Computed values

Task: estimate the r2SCAN result for Au2HfGa (I4/mmm, tetragonal).
Answer: spectral reflectance R(λ) at 450 nm 58 %, spectral reflectance R(λ) at 550 nm 60 %, spectral reflectance R(λ) at 633 nm 59 % and spectral reflectance R(λ) at 650 nm 59 %

Q: What does r2SCAN give for TaNi5 (F-43m)?
A: The bulk modulus B is 244 GPa.

Task: estimate the r²SCAN shifted to the HSE06 gap result for BaYCuO3 (Cmcm, orthorhombic).
Answer: photon energy at which the direct absorption coefficient reaches 1 μm⁻¹ 4.56 eV, calculated optical absorption onset relative to Eg 0.28 eV, photon energy at which the direct absorption coefficient reaches 10 μm⁻¹ 4.63 eV, direct contribution to the absorption coefficient at 589 nm 0.00 per μm and ideal PCE at 0.5 μm absorber thickness (direct transitions only) 0.0 %

Task: estimate the r2SCAN result for Y2Co5GaB2 (P4/mbm, tetragonal).
Answer: N_4d(EF) of Y in states/(eV·Y atom) 0.27, N_3d(EF) of Co in states/(eV·Co atom) 0.32, N_4s(EF) of Ga in states/(eV·Ga atom) 0.009, N_4p(EF) of Ga in states/(eV·Ga atom) 0.081 and N_2p(EF) of B in states/(eV·B atom) 0.14

Task: estimate the r2SCAN result for Ni6Cu3Zn (Cm).
Answer: electric field gradient Vzz at Zn 2.43 ×10²¹ V/m², ηQ(Zn) 0.41, Zn NQCC (absolute value) 7.17 MHz and highest nuclear quadrupole resonance frequency of zinc 2.09 MHz

Task: estimate the r2SCAN result for Fr2NaYF6 (Fm-3m, cubic).
Answer: average Bader volume per Fr atom 36.0 Å³, average Bader volume per Na atom 8.7 Å³, average Bader volume per Y atom 12.1 Å³ and average Bader volume per F atom 16.4 Å³

Task: estimate the r²SCAN shifted to the HSE06 gap result for CsNpVO6 (Imma).
Answer: index of refraction for a-polarized light (589 nm) 2.87, refractive index nb at 589 nm 2.60 and refractive index at 589 nm for light polarized along c 2.65

Q: What does r2SCAN give for Ta4BP (P4/mcc) (remark: metallic, and in good metals electrons carry most of the heat)?
A: The bulk-to-shear modulus ratio is 1.75, the vl is 5.46 km/s, the transverse wave speed cT is 3.11 km/s, the mean sound velocity vm is 3.46 km/s, the Debye temp. is 422 K and the κ_min is 1.1 W/mK.